{"compound": "OsSi", "space_group": "Pm-3m", "system": "interstitial H", "method": "r2SCAN", "binding energy of a single interstitial H atom [eV]": -1.98, "volume occupied by a single inserted H atom [Å^3]": 4.3, "change in the cell's net magnetic moment due to a single hydrogen interstitial [μB]": 0.00}